Calculated properties

CuGeAsSe (R3m) by r²SCAN → ΔH_f -0.19 eV per atom
Sc3Ag4Ge4 (Immm) by r²SCAN → ΔH_f -0.40 eV per atom
KBaInSb2 (C2/m) by r²SCAN+rVV10 → ΔH_f -0.73 eV per atom
Sc3NiSi2 (Pnma) by r²SCAN → ΔH_f -0.80 eV per atom
Ca2ScRh5Si2 (P4/mbm) by r²SCAN → ΔH_f -0.88 eV per atom
AgCu2NiCl6 (R-3) by r²SCAN+U → ΔH_f -0.72 eV per atom
NaAg2PtBr8 (P2/m) by r²SCAN+rVV10 → ΔH_f -0.59 eV per atom
FeRh6Cu (P4/mmm) by r²SCAN → ΔH_f -0.02 eV per atom